Computed values

According to r2SCAN meta-GGA, Zr12O13 in Amm2 has an enthalpy of formation of -2.98 eV per atom. At the r²SCAN+rVV10 with HSE06 band edges level, Pm-3m HoHg(111) on P63/mmc BN(0001) (remark: this method failed a lab check: a barrier's change between two metals on one substrate; 4f levels left out) shows a Schottky barrier height for electrons of 0.699 eV and a Schottky barrier height for holes of 4.82 eV. According to HSE06+SOC, the InₓGa₁₋ₓAs (x = 0.625)–InₓGa₁₋ₓP (x = 0.75) heterointerface, coherently strained to (001)-oriented InP has a barrier height for electrons going from In₀.₆₂₅Ga₀.₃₇₅As to In₀.₇₅Ga₀.₂₅P of 0.419 eV, a barrier height for holes going from In₀.₆₂₅Ga₀.₃₇₅As to In₀.₇₅Ga₀.₂₅P of 0.383 eV, a theoretical bandgap of In₀.₆₂₅Ga₀.₃₇₅As of 0.536 eV and a theoretical bandgap of In₀.₇₅Ga₀.₂₅P of 1.34 eV. According to r²SCAN+rVV10, Al₂O₃(0001) (R3̄c) grown on Er₂O₂Se(0001) (P3̄m1) has a work of separation (WoS) of 1.24 J m⁻², a d_min (film–substrate) of 1.80 Å and a dipole-induced potential shift at the interface of 0.265 eV. At the r²SCAN+rVV10 level, Sr₄Cd₄SbAs₃F₄ in P4mm shows an elastic shear modulus of 29 GPa and a Young's modulus (Y) of 73 GPa. At the HSE06+SOC level, the In₀.₅₆₂₅Ga₀.₄₃₇₅As₀.₉₃₇₅P₀.₀₆₂₅–In₀.₅Al₀.₅As₀.₅P₀.₅ heterointerface, coherently strained to (001)-oriented InP shows a barrier height for electrons going from In₀.₅₆₂₅Ga₀.₄₃₇₅As₀.₉₃₇₅P₀.₀₆₂₅ to In₀.₅Al₀.₅As₀.₅P₀.₅ of 0.745 eV, a barrier height for holes going from In₀.₅₆₂₅Ga₀.₄₃₇₅As₀.₉₃₇₅P₀.₀₆₂₅ to In₀.₅Al₀.₅As₀.₅P₀.₅ of 0.371 eV, a theoretical bandgap of In₀.₅₆₂₅Ga₀.₄₃₇₅As₀.₉₃₇₅P₀.₀₆₂₅ of 0.659 eV and a theoretical bandgap of In₀.₅Al₀.₅As₀.₅P₀.₅ of 1.78 eV. According to r²SCAN+rVV10 with HSE06 band edges, P63/mmc BN(0001) on P42/mcm AgTaF6(102) has a barrier height for holes going from BN to AgTaF₆ of 1.73 eV and a barrier height for electrons going from AgTaF₆ to BN of 2.05 eV. According to r²SCAN+rVV10, Ta₂N(101̄0) (P3̄1m) grown on ZnSiN₂(010) (Pna2₁) has a d_min (film–substrate) of 1.98 Å and a dipole-induced potential shift at the interface of -0.519 eV.